DFT results

Si segregated at the Σ5 (210)[001] symmetric tilt grain boundary in bcc W, one impurity atom per 0.90 nm²
functional: r2SCAN
remark: not checked against measurements
energy change on moving the solute from a substitutional site in bulk W to its most stable site on either fracture surface: -2.96 eV